First-principles data

formula & space group & case & theory & result \\
\hline
TlAlO3 & Pnma & temperature: 300, bands: hse06, carriers: electrons, doping: 19 & AMSET (r2SCAN's bands fitted to HSE06's, with spin-orbit coupling) & mobility of electrons at 300 K by AMSET 184 cm²/(V s); mobility of electrons at 300 K by AMSET along the second-best axis 186 cm²/(V s); share of polar phonons in the pure crystal's scattering of electrons at 300 K 99 %; rate at which polar phonons scatter electrons in the pure crystal at 300 K 34.5 per ps; mobility with 10¹⁹ electrons per cm³ at 300 K by AMSET 175 cm²/(V s); conductivity with 10¹⁹ electrons per cm³ at 300 K by AMSET 280 S/cm \\
GeSiBr & P-3m1 & temperature: 300, bands: hse06, carriers: electrons, doping: 19 & AMSET (r2SCAN's bands fitted to HSE06's, with spin-orbit coupling) & mobility of electrons at 300 K by AMSET 591 cm²/(V s); mobility of electrons at 300 K by AMSET along the second-best axis 874 cm²/(V s); share of polar phonons in the pure crystal's scattering of electrons at 300 K 94 %; rate at which polar phonons scatter electrons in the pure crystal at 300 K 17.8 per ps; mobility with 10¹⁹ electrons per cm³ at 300 K by AMSET 376 cm²/(V s); conductivity with 10¹⁹ electrons per cm³ at 300 K by AMSET 603 S/cm \\
delafossite AgAlO$_2$ & #166 & temperature: 300, carriers: electrons, doping: 19 & AMSET in r2SCAN with spin-orbit coupling & mobility of electrons at 300 K by AMSET 67 cm²/(V s); Seebeck coefficient with 10¹⁹ electrons per cm³ at 300 K by AMSET -222 μV/K; peak power factor with electrons at 300 K by AMSET 4.8 μW/(cm K²) \\
Cd$_2$SnGeO$_6$ & #146 & temperature: 300, bands: hse06, carriers: electrons, doping: 19 & AMSET (r2SCAN's bands fitted to HSE06's, with spin-orbit coupling) & mobility of electrons at 300 K by AMSET 213 cm²/(V s); mobility of electrons at 300 K by AMSET along the second-best axis 214 cm²/(V s); share of polar phonons in the pure crystal's scattering of electrons at 300 K 94 %; rate at which polar phonons scatter electrons in the pure crystal at 300 K 32.9 per ps; mobility with 10¹⁹ electrons per cm³ at 300 K by AMSET 178 cm²/(V s); conductivity with 10¹⁹ electrons per cm³ at 300 K by AMSET 285 S/cm \\
Rb$_2$CuScCl$_6$ & #225 & temperature: 300, bands: hse06, carriers: electrons, doping: 19 & AMSET without the carriers' screening of phonons (r2SCAN's bands fitted to HSE06's, with spin-orbit coupling) & mobility of electrons at 300 K by AMSET 0.0 cm²/(V s); mobility of electrons at 300 K by AMSET along the second-best axis 0.0 cm²/(V s); share of polar phonons in the pure crystal's scattering of electrons at 300 K 97 %; rate at which polar phonons scatter electrons in the pure crystal at 300 K 1143.1 per ps; mobility with 10¹⁹ electrons per cm³ at 300 K by AMSET 0.0 cm²/(V s); conductivity with 10¹⁹ electrons per cm³ at 300 K by AMSET 0.00 S/cm \\
InSbO$_4$ & #14 & temperature: 300, bands: hse06, carriers: electrons, doping: 19 & AMSET (r2SCAN's bands fitted to HSE06's, with spin-orbit coupling) & mobility of electrons at 300 K by AMSET 200 cm²/(V s); mobility of electrons at 300 K by AMSET along the second-best axis 184 cm²/(V s); share of polar phonons in the pure crystal's scattering of electrons at 300 K 97 %; rate at which polar phonons scatter electrons in the pure crystal at 300 K 33.7 per ps; mobility with 10¹⁹ electrons per cm³ at 300 K by AMSET 160 cm²/(V s); conductivity with 10¹⁹ electrons per cm³ at 300 K by AMSET 257 S/cm \\
Sr$_2$Mg$_2$Sb$_3$ & #12 & - & AMSET without the carriers' screening of phonons (r2SCAN's bands fitted to HSE06's, with spin-orbit coupling) & mobility of electrons at 300 K by AMSET 51 cm²/(V s); peak power factor with electrons at 300 K by AMSET 6.3 μW/(cm K²); Seebeck coefficient with 10¹⁹ electrons per cm³ at 300 K by AMSET -272 μV/K; peak figure of merit with electrons at 300 K for an assumed lattice 0.17; mobility of electrons at 300 K by AMSET along the second-best axis 66 cm²/(V s); rate at which polar phonons scatter electrons in the pure crystal at 300 K 68.9 per ps \\
GaSnSbO$_6$ & #102 & temperature: 300, bands: hse06, carriers: electrons, doping: 19 & AMSET (r2SCAN's bands fitted to HSE06's, with spin-orbit coupling) & mobility of electrons at 300 K by AMSET 288 cm²/(V s); mobility of electrons at 300 K by AMSET along the second-best axis 264 cm²/(V s); share of polar phonons in the pure crystal's scattering of electrons at 300 K 94 %; rate at which polar phonons scatter electrons in the pure crystal at 300 K 22.8 per ps; mobility with 10¹⁹ electrons per cm³ at 300 K by AMSET 177 cm²/(V s); conductivity with 10¹⁹ electrons per cm³ at 300 K by AMSET 284 S/cm \\